Computed values

Calculations on Si2 on the Al-terminated (110) surface of Al3Ti with optB88-vdW//rev-vdW-DF2 (remark: the same calculation in rev-vdW-DF2 missed its lab check) yield a ΔEf [SiH4(g)/H2(g) reference] of -0.11 eV.
Calculations on adsorbed CHCHCHCHCHO on Mo(110) with RPBE//rev-vdW-DF2 (remark: the same calculation in rev-vdW-DF2 missed its lab check) yield a formation energy relative to CH4(g), H2O(g) and H2(g) of 5.20 eV.
Calculations on adsorbed CH2C(C)CHO on Ru(10-15) with optB88-vdW//rev-vdW-DF2 (remark: the same calculation in rev-vdW-DF2 missed its lab check) yield a formation energy relative to CH4(g), H2O(g) and H2(g) of 3.22 eV.
With RPBE//rev-vdW-DF2, we obtain for cyclo-C(CH2CH3)CH2CH2CHCH adsorbed on the Co/Si-terminated CoSi2(110) surface (remark: the same calculation in rev-vdW-DF2 missed its lab check) a ΔEf [CH4(g)/H2(g) reference] of 7.53 eV.
Calculations on SiH3 adsorbed on Si-terminated IrSi(011) (axes b < a < c) precovered with 3.2 (Cp) per nm² (in-plane cell area 1.57 nm²) with r2SCAN+rVV10//rev-vdW-DF2 (remark: the same calculation in rev-vdW-DF2 missed its lab check on clean surfaces) yield a ΔEf [SiH4(g)/H2(g) reference] of -1.84 eV.
With DFT-HSE06, we obtain for an interstitial N2 molecule in amorphous In-Ga-Zn oxide (In:Ga:Zn = 5:1:6) (at a site beside a void where it rests at charge 0 as an N2 molecule, with N bonded to Zn at 2.43 Å, and N bonded to no metal, Fermi level at the conduction band minimum, against N2 gas) (remark: a learned potential made the glass; not checked against measurements; without dispersion; one site in one model) a formation energy in charge state 0 of 0.90 eV.
Calculations on interstitial F in amorphous In2O3 (at a site where it rests at charge -1 as a fluoride ion, with F bonded to In at 2.11 Å, In at 2.28 Å, Fermi level at the conduction band minimum, against ½F2) with DD-PBE0 (remark: a learned potential made the glass; not checked against measurements; one site in one model) yield a formation energy in charge state -1 of -2.56 eV.
With HISS, we obtain for O interstitial in amorphous In-Ga-Zn-O (In:Ga:Zn = 2:1:2) (site of a peroxide dumbbell at defect charge 0, one O lying 1.95 Å from Zn and 2.14 Å from In, its partner 2.17 and 2.34 Å from two In atoms, Fermi level at EC, half of one O2 molecule as reference) (remark: a learned potential made the glass; not checked against measurements, and a related check on crystals missed; one site in one model) a formation energy in charge state 0 of 0.71 eV and a formation energy in charge state -2 of -1.08 eV.
With rev-vdW-DF2, we obtain for SiI adsorbed on Si-terminated ZrSi2(021) (axes c < a < b) (remark: this method missed its lab check; some starts fell apart, so it may be short-lived) a formation energy relative to SiH4(g), HI(g) and H2(g) of -1.79 eV.
With HISS, we obtain for interstitial H near the SiO2/Si(111) interface (2.0 Å into the amorphous SiO2 from interface 2, bonded to 1 O at charge +1, bonded to 1 H at charge -1, Fermi level at the VBM of Si, against H2 molecules) (remark: one site in one model; not checked against measurements) a defect formation energy in charge state +1 of 0.30 eV.
With rev-vdW-DF2, we obtain for W(CH3)2 on Si-terminated tetragonal WSi2(112) (remark: this method missed its lab check; some starts fell apart, so it may be short-lived) a ΔEf (vs. W(s), CH4(g), H2(g)) of 1.12 eV.
Calculations on Al(dmap)(CH3) adsorbed on Ni(111) (dmap: 1-dimethylamino-2-propoxide) with optB88-vdW//rev-vdW-DF2 (remark: the same calculation in rev-vdW-DF2 missed its lab check) yield a formation energy with Al(s), CH4(g), H2O(g), NH3(g) and H2(g) as reference species of 1.45 eV.
Calculations on F_i in low-density a-InGaZnO4 (ρ = 4.75 g/cm³) (site where it relaxes to a fluoride ion in the -1 charge state, F coordinated to Zn (2.02 Å) and In (2.17 Å), Fermi level at the CBM, relative to ½F2) with HISS (remark: a learned potential made the glass; not checked against measurements; one site in one model) yield a formation energy in charge state -1 of -4.26 eV.
With rev-vdW-DF2, we obtain for CCO adsorbed on Rh(111) (remark: this method missed its lab check) a formation energy relative to CH4(g), H2O(g) and H2(g) of 2.80 eV.
Calculations on surface-bound PF2 on (10-11)-oriented hexagonal MoSi2 with silicon termination with rev-vdW-DF2 (remark: this method missed its lab check; the surface itself rearranges) yield a formation energy relative to HF(g), PH3(g) and H2(g) of -2.05 eV.
With DD-PBE0, we obtain for interstitial O in amorphous In-Ga oxide (In:Ga = 1:5) (at a site where it rests at charge 0 as a peroxide ion, with O bonded to Ga at 1.88 Å, Ga at 1.96 Å, and O bonded to Ga at 1.87 Å, Fermi level at the conduction band minimum, against ½O2) (remark: a learned potential made the glass; not checked against measurements, and a related check on crystals missed; one site in one model) a formation energy in charge state 0 of 1.19 eV and a formation energy in charge state -2 of -2.17 eV.